Simulation summary

tetragonal LuIrSi₃ [I4mm, tetragonal] by r2SCAN meta-GGA => density of states within about 0.2 eV of the Fermi energy 0.236 states/eV per atom